DFT results

## K2Sr2Pd (P-3m1, #164)
r2SCAN+rVV10 results
density: 2.34 g/cc
decomposition energy ΔEd (compound minus competing phases): 50 meV/atom
cohesive energy per atom: 2.25 eV/atom
density of states at the Fermi level: 0.56 per eV per atom

## Tm4IrHg3 (P4/mmm)
r²SCAN results
density: 13.47 g/cc
decomposition energy ΔEd (compound minus competing phases): 26 meV/atom
density of states at the Fermi level: 0.48 per eV per atom

## Li3BiBr6 (R3, #146)
r²SCAN results
density: 4.41 g/cc
decomposition energy ΔEd (compound minus competing phases): 19 meV/atom

## Ba2CoCrO6 (Fm-3m)
r2SCAN+U results
density: 6.43 g/cc
decomposition energy ΔEd (compound minus competing phases): 152 meV/atom

## KZn(SO4)Cl (P4/n)
r²SCAN results
density: 2.91 g/cc
decomposition energy ΔEd (compound minus competing phases): 13 meV/atom
cohesive energy per atom: 3.99 eV/atom

## RbBaBr3 (R3c, #161)
r2SCAN+rVV10 results
density: 3.53 g/cc
decomposition energy ΔEd (compound minus competing phases): 84 meV/atom
cohesive energy per atom: 3.75 eV/atom

## Ca3Pd (Cmcm, #63)
GGA-PBEsol results
density: 3.12 g/cc
density of states at the Fermi level: 0.48 per eV per atom

## TlCa2SbTe4 (C2/c)
r2SCAN+rVV10 results
density: 5.80 g/cc
decomposition energy ΔEd (compound minus competing phases): 65 meV/atom
cohesive energy per atom: 3.47 eV/atom

## Nb2N3 (C2/c, #15)
r²SCAN results
density: 6.36 g/cc
cohesive energy per atom: 6.49 eV/atom
density of states at the Fermi level: 0.303 per eV per atom

## Na4WMo3O14 (Cmc21)
r2SCAN+rVV10 results
density: 4.25 g/cc
decomposition energy ΔEd (compound minus competing phases): 9 meV/atom
cohesive energy per atom: 5.47 eV/atom

## SrNiO2 (Fd-3m, #227)
r2SCAN+U results
density: 5.91 g/cc
decomposition energy ΔEd (compound minus competing phases): 179 meV/atom

## K2HfCl6 (Fm-3m, #225)
r2SCAN+rVV10 results
density: 3.22 g/cc
decomposition energy ΔEd (compound minus competing phases): 9 meV/atom
cohesive energy per atom: 4.14 eV/atom